First-principles data

With HSE06-D3(BJ)//r2SCAN+rVV10, we obtain for the reaction Ta-O-H* + HfCl4 → Ta-O-HfCl3* + HCl (next cycle's ligand exchange; following O-H* + TaCl5 → O-TaCl4* + HCl and then O-TaCl4* + H2O → O-TaCl3(OH)* + HCl and then O-TaCl3(OH)* + H2O → O-TaCl2(OH)2* + HCl and then O-TaCl2(OH)2* + H2O → O-TaCl(OH)3* + HCl and then O-TaCl(OH)3* + H2O → O-Ta(OH)4* + HCl; the grafted Ta is bonded to one O and one OH of the surface) on SiO<sub>2</sub>(101) surface (α-cristobalite) bearing 4.9 OH/nm² as single silanols (surface cell area 1.63 nm²) (remark: r2SCAN+rVV10 missed its lab check on barriers; a higher saddle may lie on the way) an activation barrier (from the adsorbed state) of 1.13 eV, a transition-state energy (relative to the separated reactants) of -1.04 eV, a reverse barrier (from the adsorbed products) of 0.20 eV and an overall barrier (largest rise from any state to a later one, desorption included) of 1.16 eV.
Calculations on the reaction Si-H* + Si2Cl6 → Si-Si(SiCl3)Cl2* + HCl (ligand exchange on a hydrogen-ended surface; SiCl3 = trichlorosilyl) on H-passivated Si(100)-(2×1), each dimer atom bonded to one H (surface cell area 1.18 nm²) with ωB97M-V//r2SCAN+rVV10 with a CCSD(T) cluster correction (remark: not checked against measurements) yield an activation barrier (from the adsorbed state) of 2.13 eV, a transition-state energy (relative to the separated reactants) of 1.51 eV, a reverse barrier (from the adsorbed products) of 1.29 eV and an overall barrier (largest rise from any state to a later one, desorption included) of 2.13 eV.
With r2SCAN+rVV10, we obtain for the reaction [C5H7O2]* + Hf(OtBu)4 → OtBu* + [C5H7O2]Hf(OtBu)3 (Hf(OtBu)4 = tetrakis(tert-butoxo)hafnium) at a full inhibitor layer of acetylacetone (enol) (bound by Hacac + NH2* → C5H7O2* + NH3; 3.4 per nm²) on a-Si<sub>3</sub>N<sub>4</sub> with 4.3 NH<sub>2</sub>/nm² and 4.3 NH/nm² (1.16 nm² surface unit cell) (remark: not checked against measurements; crowded by its periodic images; from a constrained structure, not a true saddle; its edge-sharing tetrahedra may be unusually reactive; one patch of a glass that a learned potential made; the slab has a lower form) an activation barrier (from the adsorbed state) of 7.09 eV.
Calculations on the reaction SiCl2(g) + Cl* → SiCl3* (insertion in a surface bond) at a surface Ge atom next to Si on Cl-covered Si(001)-2×1 (2.36 nm² cell) with ωB97M-V//r2SCAN+rVV10 with a CCSD(T) cluster correction (remark: not checked against measurements) yield an activation barrier (from the adsorbed state) of 0.40 eV, a transition-state energy (relative to the separated reactants) of 0.09 eV, a reverse barrier of 2.12 eV and an overall barrier (largest rise from any state to a later one) of 0.40 eV.